Crystal, Space group, Theory, Remark, Result, measured
rhombohedral Au3AsS3, R3c, SevenNet-0 (machine-learned potential), -, second-order elastic constant C11 20.40 GPa; second-order elastic constant C12 9.50 GPa; second-order elastic constant C13 11.30 GPa; second-order elastic constant C33 7.06 GPa; second-order elastic constant C44 3.20 GPa, -
RbMn2AsSe, I-4m2, MACE-MPA-0 (machine-learned potential), not the ground state, second-order elastic constant C11 53.51 GPa; second-order elastic constant C12 27.85 GPa; second-order elastic constant C13 10.32 GPa; second-order elastic constant C33 34.20 GPa; second-order elastic constant C44 -36.46 GPa, -
cubic Na2O (sodium oxide), Pn-3m, DFT (PBEsol), -, second-order elastic constant C11 27.74 GPa; second-order elastic constant C12 32.20 GPa; second-order elastic constant C44 14.30 GPa, -
Ni, Fm-3m, DFT (PBE), -, second-order elastic constant C11 278.1 GPa; second-order elastic constant C12 157.7 GPa; second-order elastic constant C44 131.0 GPa, "C11 246.5 GPa (cubic, single crystal, 298 K), C12 147.3 GPa (cubic, single crystal, 298 K), C44 124.7 GPa (cubic, single crystal, 298 K)"
ZnRuPBi, R3m, SevenNet-0 (machine-learned potential), -, second-order elastic constant C11 53.52 GPa; second-order elastic constant C12 70.29 GPa; second-order elastic constant C13 28.24 GPa; second-order elastic constant C33 69.84 GPa; second-order elastic constant C44 0.78 GPa, -
tetragonal BaFe2ZrO6, P4/mmm, rigid-ion Morse (force field), -, second-order elastic constant C11 221.3 GPa; second-order elastic constant C12 191.4 GPa; second-order elastic constant C13 97.96 GPa; second-order elastic constant C33 312.1 GPa; second-order elastic constant C44 -161.4 GPa, -
trigonal CuPd2AuSn2, P-3m1, PET-OMat-S (machine-learned potential), -, second-order elastic constant C11 138.5 GPa; second-order elastic constant C12 112.8 GPa; second-order elastic constant C13 77.74 GPa; second-order elastic constant C33 176.0 GPa; second-order elastic constant C44 -2.44 GPa, -
K4SbNbO6, P3, DFT (PBE), doubtful: the cell is unstable against strain in DFT, second-order elastic constant C11 48.54 GPa; second-order elastic constant C12 50.55 GPa; second-order elastic constant C13 1.09 GPa; second-order elastic constant C33 104.5 GPa; second-order elastic constant C44 2.56 GPa, -
rhombohedral KLiNb2O6, R3, MACE-MPA-0 (machine-learned potential), -, second-order elastic constant C11 91.68 GPa; second-order elastic constant C12 12.74 GPa; second-order elastic constant C13 15.45 GPa; second-order elastic constant C33 158.4 GPa; second-order elastic constant C44 -80.54 GPa, -
hexagonal Pd2Ni2GeSi, P-6m2, PET-OMat-S (machine-learned potential), -, second-order elastic constant C11 74.32 GPa; second-order elastic constant C12 369.5 GPa; second-order elastic constant C13 100.8 GPa; second-order elastic constant C33 238.3 GPa; second-order elastic constant C44 22.71 GPa, -
tetragonal CdPbO2, P4mm, rev-vdW-DF2, doubtful: the cell is unstable against strain in DFT, second-order elastic constant C11 68.25 GPa; second-order elastic constant C12 92.34 GPa; second-order elastic constant C13 19.03 GPa; second-order elastic constant C33 23.95 GPa; second-order elastic constant C44 6.05 GPa, -
cubic YGa3N4, Pm-3m, DFT-LDA, -, second-order elastic constant C11 286.6 GPa; second-order elastic constant C12 148.9 GPa; second-order elastic constant C44 144.3 GPa, -
rhombohedral HgPbSeTe, R3m, DFT (PBE), -, second-order elastic constant C11 37.07 GPa; second-order elastic constant C12 29.46 GPa; second-order elastic constant C13 27.33 GPa; second-order elastic constant C33 36.51 GPa; second-order elastic constant C44 -1.74 GPa, -
hexagonal CoAuAl6, P-6m2, PET-OMat-S (machine-learned potential), -, second-order elastic constant C11 101.6 GPa; second-order elastic constant C12 166.2 GPa; second-order elastic constant C13 54.10 GPa; second-order elastic constant C33 172.6 GPa; second-order elastic constant C44 4.60 GPa, -
B2 PtAl, Pm-3m, CHGNet 0.3.0 (machine-learned potential), -, second-order elastic constant C11 168.2 GPa; second-order elastic constant C12 187.4 GPa; second-order elastic constant C44 45.88 GPa, -
hexagonal CdAl2SnO6, P-6m2, DFT-LDA, doubtful: the cell is unstable against strain in DFT, second-order elastic constant C11 -161.6 GPa; second-order elastic constant C12 651.0 GPa; second-order elastic constant C13 77.07 GPa; second-order elastic constant C33 154.0 GPa; second-order elastic constant C44 24.51 GPa, -